Calculated properties

* AgCd2InSe4 (I-42m): r²SCAN+rVV10 mass density 5.65 g/cm^3, ΔE vs. competing phases 1 meV per atom, E_coh per atom 3.01 eV/atom